First-principles data

At the hybrid DFT (HSE06) level, N-vacancy defect near the interface between SiO₂ and GaN(11̄00) (0.6 Å from interface 2 on the GaN side, at a site with 3 Ga and 1 Si nearest neighbours) (remark: one site in one model; the defect moves or rebonds away from this site; this method missed its lab check) shows a thermodynamic charge-state transition energy (+1/-1) from the valence band top of GaN of 3.10 eV, a thermodynamic transition level (+1/-1), energy below the conduction band edge of GaN of 0.11 eV, an ε(+1/-1) − E_VBM, a-SiO₂ of 4.37 eV and an energy from the +1/-1 transition level up to the amorphous SiO₂ CBM of 3.10 eV.
According to TASK, a near-interface H_i at the GaN(0001)/Al₂O₃ interface (2.5 Å from interface 1 on the GaN side, Ga-polar GaN(0001)/Al₂O₃, bound to 1 N in the +1 charge state and 2 Ga in the -1 state) (remark: one site in one model; a metastable level in HSE06; the same calculation in HSE06 missed its lab check) has a thermodynamic charge-state transition energy (0/-1) from the valence band top of GaN of 1.23 eV.
According to TASK, an N-vacancy defect near the interface of pseudomorphically strained Al₀.₂₅Ga₀.₇₅N on GaN(0001) (4.1 Å into the Al0.25Ga0.75N from interface 2, the N face, (000-1), of GaN against Al0.25Ga0.75N, at a site bonded to 1 Al + 3 Ga) (remark: one site in one model; one charge is only metastable; the same calculation in HSE06 missed its lab check) has a thermodynamic charge-state transition energy (+3/+2) from the valence band top of GaN of -0.03 eV, a thermodynamic charge-state transition energy (+3/+1) from the valence band top of GaN of -0.12 eV and a thermodynamic charge-state transition energy (+2/+1) from the valence band top of GaN of -0.21 eV.
According to hybrid DFT (HSE06), interstitial H at the interfaces of Si₃N₄ on both polar surfaces of GaN (in Si₃N₄ (amorphous), d = 1.8 Å from interface 2 with GaN(0001̄), N face, bonded to 1 N and to 1 Si in charge states +1 and -1, respectively) (remark: one site in one model; one charge is only metastable; the H stays a proton, with its electrons on the stack's own atoms; this method missed its lab check) has a thermodynamic charge-state transition energy (+1/0) from the valence band top of GaN of 3.86 eV, a thermodynamic transition level (+1/0), energy below the conduction band edge of GaN of -0.65 eV, an ε(+1/0) − E_VBM, a-Si₃N₄ of 3.52 eV and an energy from the +1/0 transition level up to the amorphous Si₃N₄ CBM of 0.92 eV.
At the hybrid DFT (HSE06) level, interstitial H in the near-interface region of a pseudomorphic Al₀.₅Ga₀.₅N/GaN(0001) heterostructure (5.3 Å from interface 1 on the GaN side, Ga-polar GaN(0001)/Al₀.₅Ga₀.₅N, bound to 1 N in the +1 charge state and 3 Ga in the -1 state) (remark: one site in one model; a metastable level; this method missed its lab check) shows a thermodynamic charge-state transition energy (0/-1) from the valence band top of GaN of 2.02 eV, a thermodynamic transition level (0/-1), energy below the conduction band edge of GaN of 1.19 eV, a thermodynamic charge-state transition energy (0/-1) from the valence band top of Al₀.₅Ga₀.₅N of 2.48 eV and a thermodynamic transition level (0/-1), energy below the conduction band edge of Al₀.₅Ga₀.₅N of 1.67 eV.